Calculated properties

| Crystal | Symmetry | Case | Method | Remark | Result |
|---|---|---|---|---|---|
| an isolated pair of neutral Si and Mo atoms | - | lowest electronic state found, relative to the separate atoms | scalar-relativistic r2SCAN | not checked against measurements | energy relative to the separated atoms at R = 0.2 Å 10745.6 eV; energy relative to the separated atoms at R = 0.25 Å 6584.1 eV; energy relative to the separated atoms at R = 0.3 Å 4300.5 eV; energy relative to the separated atoms at R = 0.35 Å 2974.6 eV; energy relative to the separated atoms at R = 0.4 Å 2144.5 eV; energy relative to the separated atoms at R = 0.45 Å 1552.5 eV |
| HfI4 adsorbate on a dried a-SiO2 slab with strained, exposed Si and 1.4 free OH groups/nm² | - | coverage 0.69 per nm², reacted: its Hf on 1 O, 1 of its I on 1 Si, inserted into a surface bond, and in the surface 1 Si-O bond opened | HSE06-D3//r2SCAN+rVV10 | the same calculation in r2SCAN+rVV10 missed its lab check; one small patch, and a learned potential made the glass; the surface is metastable, as it has a lower form; other products may be lower | reactive chemisorption energy, gas-phase reference (negative = exothermic) -1.69 eV |
| HCHO* dissociation to HCO* + H* at the (211) surface of iridium | - | - | optB88-vdW//rev-vdW-DF2 | the same calculation in rev-vdW-DF2 missed its lab check | energy barrier for the surface reaction from the adsorbed initial state 0.21 eV; apparent activation barrier, referenced to the gas-phase reactant -1.54 eV |
| amorphous HfO2 with 6.7×10¹⁴ OH/cm² | - | reaction OH* + BuSH → SBu* + H2O (BuSH = butanethiol), 1.19 nm² cell | optB88-vdW//r2SCAN+rVV10 | not checked against measurements; one patch of a glass that a learned potential made | E(adsorbed products) − E(separated reactants) -0.63 eV; E(separated products) − E(separated reactants) 0.79 eV; reaction energy for desorption of the gaseous product 1.42 eV |
| amorphous gallium zinc oxide with an atomic Ga:Zn ratio of 2:1 | - | O atom (neighbours Ga at 1.88 Å (which has 4 O), Ga at 1.93 Å (3 O), Zn at 2.10 Å (5 O), Zn at 2.19 Å (4 O); 2.89 Å from the defect) at an O vacancy holding one H (charge 0; as H on metal; the missing O was bonded to 2 Ga and 1 Zn; nearest metals Ga at 1.7 Å, Ga at 2.1 Å, Zn at 2.2 Å, Ga at 3.1 Å and Ga at 3.3 Å) | LAK on r2SCAN geometries | a learned potential made the glass; it may ionize in a larger cell; this form is never the stable one in HSE06 | s contribution to the local spin moment in the PAW sphere 0.009 electrons; p-electron spin moment of the atom within its PAW sphere 0.058 electrons |
| low-density amorphous InGaZnO4 (4.75 g/cm³) | - | In atom (bonded to 5 O; 3.53 Å from the defect) at interstitial H (charge +1; as a hydroxyl; nearest metals In at 2.6 Å, In at 2.6 Å, Ga at 2.8 Å, Zn at 3.4 Å and In at 3.5 Å) | LAK on r2SCAN geometries | such values missed their lab check, which had only other elements; a learned potential made the glass | indium-115 quadrupolar coupling C_Q -311 MHz |
| a-In–Ga–Zn–O with cation ratio In:Ga:Zn = 1:4:1 | - | O atom (bonded to 1 In and 3 Ga; to 1 In and 2 Ga without the defect; 2.84 Å from the defect) at interstitial H (charge -1; as H on metal; nearest metals Ga at 1.6 Å, Ga at 1.7 Å, Ga at 2.9 Å, Ga at 3.1 Å and Ga at 3.2 Å) | HSE06 on r2SCAN geometries | such values missed their lab check; a learned potential made the glass; usually not the lowest form at this charge | NQCC C_Q for ¹⁷O 2.39 MHz |
| oxygen vacancy near the a-HfO2/a-InGa3Zn2O8 interface | - | 0.7 Å into the amorphous InGa3Zn2O8 from interface 1 | r²SCAN | one site in one model; a metastable level in HSE06; the glass itself may hold the carrier; includes a wider rearrangement of the stack; the same calculation in HSE06 missed its lab check | E(+1/0) − E_V, with E_V of amorphous InGa3Zn2O8 1.46 eV |
| bare α-Al2O3(0001) | - | reaction H2 → H* + H* (dissociative adsorption), 1.37 nm² cell | r2SCAN+rVV10 | - | new H-O bond length in the product 0.97 Å; new H-Al bond length in the product 1.58 Å |
| ScPdGa | Pnma | r2SCAN structure, axes b < a < c | LAK + Boltzmann transport with a constant mean free path | the same calculation in r2SCAN missed its lab check; so anisotropic that a polycrystal's value can lie far from the mean | Hall carrier concentration n_H at 295 K (from the magnitude of the mean R_H) 6.80 ×10²² cm⁻³; 295 K Hall mobility per nm of MFP 0.695 cm2/V·s |
| Si(111):H (1 H per top Si) | - | etch step (*Si)Si(OH)3 + H2O(g) + H2O(g) → *SiH + H2O(g) + Si(OH)4(g) (H2O breaking the last Si-Si back bond, with a second H2O as the proton's relay; once the site has reacted with 2 H2O), 1.15 nm² cell | r2SCAN+rVV10 | - | zero-point correction to the activation barrier (from an intermediate) -0.03 eV; change in zero-point energy from the separated reactants to the transition state 0.21 eV; ΔE_ZPE (coadsorption of both molecules, before reaction) 0.20 eV |
| reaction H2* + F* → HF* + H* on Mo(110) precovered with 8.0 O per nm² | - | 1.12 nm² cell | harmonic transition-state theory on r2SCAN+rVV10//rev-vdW-DF2 | the same calculation in rev-vdW-DF2 missed its lab check on clean surfaces' barriers | log10 of the forward rate constant in site⁻¹ s⁻¹ at 200 °C and unit coverages 1.4; log10 of the forward rate constant in site⁻¹ s⁻¹ at 300 °C and unit coverages 2.9; log10 of the forward rate constant in site⁻¹ s⁻¹ at 400 °C and unit coverages 4.0; log₁₀(k_−1/s⁻¹), reverse step, per site with θ = 1 for each reacting adsorbate, T = 300 °C 9.2 |